Calculated properties

Calculations on V_O+2H near the interface of a-SiO₂ on a-InGaZnO₄ (model 2) (at a depth of 0.5 Å in amorphous InGaZnO₄ from interface 2) with TASK (remark: one site in one model; the passivant doesn't stay bonded at the defect; a nearby site is lower; a lower state of another sort isn't counted; includes a wider rearrangement of the stack; an unsure charge correction; the same calculation in HSE06 missed its lab check) yield a +4/+2 CTL referenced to the VBM of amorphous InGaZnO₄ of 1.33 eV.